First-principles data

monoclinic Ca₂AlF₈ (C2/m); SevenNet-0 (machine-learned potential) (remark: without LO-TO splitting); highest Γ-point phonon frequency: 543 1/cm